Calculated properties

We ran DFT-LDA on the (001) surface of bridgmanite (MgSiO3) (9.5 Å film) and found that its ionisation energy is 6.99 eV.
When a 2D sheet of indium gallium selenide InGa5Se6 [Cm] (2 layers) is calculated with DFT-LDA (remark: doubtful), the E_vac − E_CBM is 4.40 eV.